Simulation summary

compound; space group; system; functional; remark; result
Pt2Ti3Si4; P3m1; -; AM05; -; DOS near EF (about ±0.2 eV) 0.891 states/eV per atom
Pt2Se3; R-3m; (0001) in-plane biaxial strain of -3%; optB88-vdW; -; DOS near EF (about ±0.2 eV) 0.248 states/eV per atom
SrCo2O3; Cmmm; -; LDA; -; "DOS near EF (about ±0.2 eV) 0.949 states/eV per atom; spin polarisation near the Fermi level -72.94 %"
ZrAl3-type Pd3In; -; ε_[001] = +1.5%, uniaxial; r2SCAN-L; doubtful: the average over energy may be far from the value at the Fermi level itself, and can even change the other way; DOS near EF (about ±0.2 eV) 0.365 states/eV per atom
V5CuC2; Immm; -; PBEsol; -; DOS near EF (about ±0.2 eV) 0.758 states/eV per atom
In3Sb2As; I4/mmm; ε_[110] = +1.6%, uniaxial; HSE06; -; DOS near EF (about ±0.2 eV) 0.488 states/eV per atom
InB4NP4; R3m; -; PBEsol; -; DOS near EF (about ±0.2 eV) 0.135 states/eV per atom
Hf4BP3; Pm-3m; 3 GPa; PBEsol; -; DOS near EF (about ±0.2 eV) 0.353 states/eV per atom